compound; system; functional; remark; energy change per molecule on reaction of the gas with the uncoated surface (negative if energy is released) [eV]
bare Al(111); ordered monolayer of the thiol C10H5F17S (R-SH → RS* + ½ H2, R = 1H,1H,2H,2H-perfluorodecyl), 2.42 molecules per nm², 1 per cell; optB88-vdW on rev-vdW-DF2 geometries; "not checked against measurements; a thicker slab binds a little more weakly"; -2.33